Calculations on a C atom (in a molecule with no bond to the surface; bonded to 3 H and C) of intact adsorbed HexSH on Ru(0001), with a full layer of H in fcc hollows (coverage 0.99 per nm²) with PBEsol ΔSCF on r2SCAN+rVV10 geometries (remark: its lab check passed, but had no case like this; the hole is probably overscreened in this small cell) yield a C 1s BE (vs. E_F, one-point calibration to experiment) of 284.17 eV.